Relaxed structures from a DFT study of interstitial H in amorphous Ga-Sn-Zn oxide (Ga:Sn:Zn = 1:2:4)

They can include metastable forms and reference structures, such as a clean host or a free molecule. Learned potentials proposed many of the starting structures, and made any amorphous part.

A periodic cell (Ga10HO95Sn20Zn40, charge -1), relaxed in HSE06:
166
Lattice="12.7073 0 0 0 12.7073 0 0 0 12.7073" pbc="T T T"
O 9.448 3.553 0.083
O 2.952 4.141 0.142
O 2.788 12.3 0.314
O 10.675 6.07 0.373
O 9.559 11.454 0.364
Zn 4.401 2.864 0.542
Sn 1.151 3.325 0.546
O 4.633 9.31 0.536
Zn 6.318 12.679 0.479
O 7.829 1.295 0.609
O 5.968 4.034 0.572
Sn 8.758 6.42 0.641
O 9.987 8.863 0.621
Sn 8.225 9.897 0.736
Zn 0.359 8.103 0.835
Ga 3.038 8.575 0.794
O 7.338 7.9 0.877
Zn 10.587 2.272 1.234
Sn 7.827 3.117 1.328
O 1.572 9.656 1.361
O 6.742 11.055 1.382
Ga 11.12 11.656 1.395
O 4.962 0.874 1.606
O 0.857 5.026 1.59
O 12.42 2.525 1.733
O 2.496 2.23 1.841
O 8.141 5 1.897
Zn 11.78 5.62 1.949
O 3.306 7.208 2.004
Sn 3.038 0.246 2.175
Zn 5.056 10.406 2.183
O 10.876 0.438 2.408
O 12.167 7.535 2.357
Zn 5.569 4.618 2.499
O 11.811 10.393 2.544
O 9.261 7.077 2.692
Sn 10.539 8.695 2.667
O 9.384 2.717 2.754
Zn 2.084 5.892 2.795
O 8.736 9.767 2.757
O 1.036 12.543 2.757
O 6.469 2.896 2.854
Zn 7.472 7.857 2.9
Ga 1.117 10.638 2.913
O 3.266 11.093 2.93
Ga 12.577 1.266 3.09
O 3.679 4.605 3.241
Zn 4.678 7.373 3.259
O 7.828 0.285 3.411
O 6.238 6.212 3.42
O 5.939 8.999 3.432
Sn 5.918 1.071 3.463
Zn 9.356 5.109 3.513
Zn 7.584 11.082 3.701
Sn 2.779 2.982 3.775
O 11.316 5.134 3.84
Sn 9.532 1.065 3.942
O 3.751 1.228 3.872
O 5.631 11.82 3.889
O 0.918 2.465 4.252
O 1.407 6.575 4.461
O 11.39 1.538 4.636
Zn 12.214 6.92 4.64
O 10.989 8.498 4.618
O 1.238 9.877 4.561
Zn 11.853 3.527 4.758
Zn 2.249 8.205 4.89
Zn 4.046 11.657 4.921
Ga 6.809 5.734 5.13
O 4.197 7.819 5.11
O 8.407 4.92 5.186
O 9.895 11.869 5.242
O 5.852 1.86 5.293
Sn 5.949 9.079 5.437
O 7.669 10.129 5.472
Zn 11.019 10.152 5.469
O 8.855 1.927 5.616
O 2.403 12.31 5.646
O 2.851 3.06 5.87
Zn 1.72 1.382 5.955
O 5.428 4.977 6.027
O 6.913 7.421 5.971
Zn 4.737 3.206 6.219
Zn 11.362 0.321 6.317
Zn 4.118 6.321 6.35
O 4.79 10.331 6.405
Sn 1.492 10.733 6.427
Zn 9.177 3.742 6.497
O 11.129 3.931 6.605
O 12.276 11.181 6.65
Sn 7.197 1.628 6.697
O 12.4 6.924 6.842
O 2.196 8.884 6.798
Sn 8.693 11.186 6.88
O 7.124 12.434 6.959
O 0.204 1.3 7.145
O 10.188 9.819 7.439
Zn 2.101 3.917 7.605
Ga 11.532 5.464 7.594
O 2.768 5.708 7.606
Zn 1.442 7.211 7.583
O 5.698 2.562 7.78
Zn 6.723 6.934 7.836
Zn 3.884 9.082 7.863
O 10.086 12.486 7.867
O 8.284 2.703 8.016
O 4.835 7.338 8.046
Zn 11.113 8.127 7.996
Zn 12.033 2.707 8.084
O 10.086 6.474 8.082
O 1.91 11.378 8.211
Zn 5.878 11.351 8.312
O 0.176 4.48 8.493
O 7.66 10.48 8.495
H 5.296 1.155 8.602
O 7.523 5.265 8.556
Sn 11.444 11.057 8.711
Zn 1.378 0.633 8.788
O 2.266 2.483 8.804
Ga 6.649 3.692 8.912
Zn 9.359 1.249 9.039
O 12.442 9.269 8.984
O 5.503 0.393 9.181
O 4.505 10.292 9.217
O 2.457 7.811 9.279
O 7.582 7.796 9.276
O 10.825 2.415 9.508
Sn 3.853 6.3 9.473
O 4.965 4.599 9.625
Ga 2.945 11.045 9.708
O 12.444 12.474 9.653
Sn 8.84 6.248 9.757
Sn 8.504 9.42 9.945
Zn 3.489 3.256 10.085
O 2.682 0.046 10.173
Ga 0.627 4.994 10.23
O 0.01 6.703 10.185
O 10.118 10.624 10.224
O 8.272 0.525 10.398
O 2.454 5.094 10.396
O 10.353 5.103 10.357
O 9.794 7.905 10.507
Sn 0.99 8.454 10.485
O 6.81 3.015 10.611
Sn 6.359 1.052 10.912
O 1.986 10.105 10.985
Sn 10.653 3.374 11.233
Zn 12.36 0.52 11.423
O 4.738 6.71 11.352
Zn 11.22 6.937 11.445
O 4.182 2.061 11.477
Zn 6.136 4.861 11.477
O 12.584 4.028 11.637
O 7.843 5.931 11.584
O 7.407 9.642 11.585
Ga 2.797 0.892 11.714
O 12.294 8.698 11.895
Zn 10.938 10.062 11.894
O 1.178 1.707 12.006
Zn 9.137 0.424 12.098
O 10.826 1.484 12.091
Zn 5.869 8.253 12.124
Zn 3.056 5.926 12.3
O 1.975 7.57 12.318
Zn 1.383 11.012 12.58
O 12.241 11.596 12.621

A periodic cell (Ga10O95Sn20Zn40), relaxed in r2SCAN:
165
Lattice="12.7073 0 0 0 12.7073 0 0 0 12.7073" pbc="T T T"
O 3.021 4.048 0.075
O 7.257 1.45 0.232
O 9.569 11.391 0.346
O 2.877 12.255 0.264
O 10.715 5.964 0.394
Zn 6.117 12.454 0.447
Sn 1.19 3.266 0.503
O 4.638 9.324 0.513
Zn 4.469 2.839 0.594
O 5.961 4.136 0.556
O 9.898 8.701 0.613
Sn 8.833 6.541 0.664
Ga 3.063 8.538 0.771
Sn 8.199 9.87 0.773
O 7.276 7.916 0.935
Zn 0.385 8.012 0.915
Zn 10.549 2.081 1.107
Sn 7.786 3.136 1.259
O 1.587 9.589 1.368
O 6.713 10.997 1.446
Ga 11.143 11.613 1.383
O 0.894 4.991 1.54
O 4.912 0.865 1.558
O 12.393 2.434 1.612
O 8.232 5.005 1.836
O 2.476 2.223 1.857
O 3.358 7.108 1.915
Zn 11.806 5.537 1.96
Sn 3.004 0.232 2.152
Zn 5.016 10.351 2.235
O 10.867 0.378 2.393
O 12.139 7.476 2.422
Zn 5.537 4.617 2.488
O 11.826 10.327 2.509
O 9.301 2.554 2.58
Sn 10.536 8.693 2.742
O 1.006 12.503 2.69
O 6.43 2.879 2.793
Zn 2.087 5.865 2.782
O 9.227 7.102 2.757
O 8.784 9.829 2.783
Ga 1.151 10.592 2.923
O 3.229 11.066 2.92
Ga 12.559 1.245 3.047
Zn 7.417 7.79 2.953
Zn 4.653 7.305 3.25
O 7.797 0.244 3.332
O 3.68 4.608 3.254
O 6.232 6.159 3.442
O 5.92 8.969 3.439
Sn 5.888 1.058 3.457
Zn 9.354 5.163 3.49
Sn 2.778 2.976 3.793
O 11.304 5.092 3.824
Zn 7.565 11.06 3.774
Sn 9.5 1.018 3.918
O 3.737 1.198 3.872
O 5.598 11.804 3.897
O 0.892 2.448 4.218
O 1.399 6.524 4.439
O 11.367 1.506 4.603
O 1.209 9.801 4.56
Zn 11.863 3.495 4.733
Zn 12.224 6.925 4.659
O 10.959 8.482 4.7
Zn 2.242 8.145 4.933
Zn 3.99 11.65 4.918
O 8.408 4.915 5.143
O 4.171 7.719 5.084
Ga 6.785 5.685 5.169
O 5.819 1.899 5.285
O 9.839 11.836 5.322
Sn 5.874 9.069 5.45
O 8.838 1.934 5.57
Zn 10.889 10.108 5.588
O 7.581 10.172 5.591
O 2.297 12.283 5.569
Zn 1.676 1.349 5.917
O 2.814 3.027 5.897
O 6.903 7.416 5.932
O 5.444 4.903 6.122
Zn 11.333 0.284 6.302
Zn 4.68 3.134 6.35
O 4.561 10.266 6.265
Zn 9.217 3.76 6.426
Zn 4.131 6.277 6.365
Sn 1.465 10.688 6.418
O 11.168 3.913 6.559
Sn 7.172 1.682 6.695
O 12.223 11.105 6.704
O 12.411 6.951 6.841
O 2.182 8.85 6.821
Sn 8.582 11.241 7.035
O 0.197 1.233 7.128
O 7.137 12.555 7.199
Ga 11.569 5.454 7.538
Zn 2.101 3.917 7.612
O 2.76 5.714 7.611
Zn 1.436 7.213 7.613
O 10.061 9.822 7.694
Zn 6.74 7.059 7.822
Zn 3.922 9.166 7.841
O 5.694 2.492 7.899
O 8.29 2.842 7.943
O 10.114 12.512 7.924
Zn 12.094 2.689 8.019
O 4.839 7.392 8.023
O 10.11 6.432 8.052
Zn 11.12 8.099 8.163
O 1.93 11.357 8.2
O 0.208 4.465 8.452
O 7.508 5.379 8.482
Zn 1.471 0.647 8.778
Zn 9.351 1.39 8.839
O 2.258 2.501 8.848
Ga 6.58 3.849 8.8
O 7.646 10.629 8.791
Sn 11.497 11.106 8.765
O 12.425 9.283 9.076
O 7.679 7.848 9.246
O 2.462 7.837 9.297
O 10.845 2.447 9.404
Sn 3.844 6.329 9.447
O 4.495 10.186 9.383
O 4.919 4.617 9.501
Sn 8.876 6.242 9.719
Ga 2.914 11.005 9.722
O 12.571 12.5 9.68
Zn 6.084 11.139 9.799
O 2.943 0.07 10.046
Sn 8.672 9.409 9.951
Zn 3.539 3.269 10.072
Ga 0.657 4.94 10.203
O 0.027 6.657 10.155
O 8.305 0.745 10.305
O 2.476 5.094 10.414
O 10.365 5.095 10.402
O 9.989 7.929 10.394
O 10.164 10.821 10.406
Sn 0.997 8.413 10.539
O 6.983 3.401 10.57
Sn 6.611 1.534 11.04
O 1.927 10.124 11.008
Sn 10.653 3.291 11.173
O 5.834 12.41 11.208
O 4.471 2.069 11.429
O 4.803 6.675 11.353
Zn 12.565 0.515 11.464
Zn 6.168 5.083 11.527
Zn 11.267 6.784 11.455
Zn 9.516 12.611 11.505
Ga 3.056 0.829 11.641
O 12.607 3.93 11.588
O 7.908 6.101 11.585
O 7.443 9.645 11.558
O 1.406 1.659 11.939
O 10.87 1.325 11.955
O 12.298 8.575 11.976
Zn 10.99 9.931 11.96
Zn 5.889 8.226 12.154
Zn 3.079 5.87 12.327
O 2 7.519 12.307
Zn 1.417 11 12.637
O 12.273 11.557 12.62
O 9.39 3.345 12.686
